DFT results

Crystal; Space group; lab value; Theory; Result
Os₂BaO₆; P-31m; -; r2SCAN; "crystal density 7.43 g/cm3; energy relative to the most stable decomposition products 33 meV per atom; atomization energy per atom 5.59 eV per atom"
CrFeO₄; P2/c; -; r2SCAN; "crystal density 4.94 g/cm3; atomization energy per atom 4.99 eV per atom"
Ag₃P₃H₄; C2/c; -; r2SCAN; "crystal density 4.01 g/cm3; atomization energy per atom 2.77 eV per atom"
NbOCl₃; P-42₁m; NbOCl3 (P42/mnm): density = 3.05 g/cm³; r2SCAN+rVV10; "crystal density 3.14 g/cm3; atomization energy per atom 4.69 eV per atom"
LuP3O9; Cc; -; r2SCAN; "crystal density 3.69 g/cm3; energy relative to the most stable decomposition products 11 meV per atom; atomization energy per atom 5.79 eV per atom"
NiBr₄; P-3m1; -; r2SCAN+rVV10; "crystal density 4.73 g/cm3; energy relative to the most stable decomposition products 85 meV per atom; atomization energy per atom 2.50 eV per atom"
FeSeS; Pmn2₁; -; r2SCAN; "crystal density 6.18 g/cm3; atomization energy per atom 3.77 eV per atom"
MnCoLiO₄; Imma; -; r2SCAN; "crystal density 4.76 g/cm3; energy relative to the most stable decomposition products -46 meV per atom; atomization energy per atom 4.91 eV per atom"
Fe₅O₃H₃F₇; P1; -; r2SCAN+U; "crystal density 4.03 g/cm3; energy relative to the most stable decomposition products -3 meV per atom"
Pd₆NpSr₂; P-3m1; -; PBE; "crystal density 9.60 g/cm3; energy relative to the most stable decomposition products 49 meV per atom; atomization energy per atom 3.92 eV per atom; electronic DOS g(EF) 1.09 per eV per atom"
Co₂FeWH; P4/mmm; -; r2SCAN; "crystal density 12.55 g/cm3; atomization energy per atom 4.69 eV per atom; electronic DOS g(EF) 0.285 per eV per atom"
Li2ZnO2; I-42d; -; r2SCAN; "crystal density 3.60 g/cm3; atomization energy per atom 3.83 eV per atom"
NbCu₃Se₃S; R3m; -; r2SCAN; "crystal density 5.18 g/cm3; energy relative to the most stable decomposition products -1 meV per atom; atomization energy per atom 4.22 eV per atom"
NiFeS; Cmcm; -; r2SCAN+rVV10; "crystal density 5.41 g/cm3; energy relative to the most stable decomposition products 130 meV per atom; atomization energy per atom 4.57 eV per atom; electronic DOS g(EF) 0.41 per eV per atom"
Ir₃Li; P6₃/mmc; -; r2SCAN; "crystal density 17.42 g/cm3; energy relative to the most stable decomposition products 181 meV per atom; atomization energy per atom 5.75 eV per atom; electronic DOS g(EF) 0.84 per eV per atom"
BiB5O9; P1; -; r2SCAN; "crystal density 3.12 g/cm3; energy relative to the most stable decomposition products 53 meV per atom; atomization energy per atom 6.25 eV per atom"